Calculated properties

Ni₂PdRuSi₂ in P4mm was studied in rMS-RPBEl, where its density of states within about 0.2 eV of the Fermi level equals 0.529 states/eV per atom.